Simulation summary

formula & symmetry & system & theory & remark & result \\
\hline
trigonal Al3 As2 B1 N2 & P3m1 & - & HISS & - & lowest zone-center optical phonon frequency (negative if imaginary) -348.6 cm⁻¹ \\
Cd2Fe3Si & R-3m & +2.4% biaxial strain in the (0001) plane & vdW-DF-cx & - & DOS within ~0.2 eV of EF 0.775 states/eV per atom; spin polarisation in the vicinity of the Fermi level -56.05 %; max. atomic spin moment ms 2.072 μ_B; average in-plane stress (tensile positive) 5.608 GPa \\
tetragonal Cu1 Zn4 & I4/mmm & fixed Pt4Cu cell & GGA-PBEsol & - & computed bandgap 0.00 eV \\
orthorhombic ordered YSc0.5Ga0.5N2 & Pmmm & - & M06-SX & - & computed bandgap 1.83 eV \\
WMoRu6 & P-6m2 & - & GGA-PBEsol & - & volume per atom 13.8 Å³/atom \\
Ba2Y2O5 & Ima2 & - & r²SCAN & doubtful & harmonic mean of the directional hole effective masses 0.921 m_e \\
hexagonal In1 Ti2 & P6_3/mmc & - & GGA-PBEsol & - & DOS within ~0.2 eV of EF 1.342 states/eV per atom; G_VRH 53.63 GPa; Young's modulus (Voigt–Reuss–Hill average) 139.4 GPa; elastic stiffness coefficient c11 196.6 GPa; elastic stiffness coefficient c12 113.4 GPa; elastic stiffness coefficient c13 48.66 GPa \\
CdSc2O4 & Fd-3m & - & GGA-PBEsol & - & G_VRH 57.71 GPa; Young's modulus (Voigt–Reuss–Hill average) 153.8 GPa; elastic stiffness coefficient c11 203.6 GPa; elastic stiffness coefficient c12 128.2 GPa; elastic stiffness coefficient c44 76.78 GPa; maximum zone-centre vibrational frequency of the computational cell 624.9 cm⁻¹ \\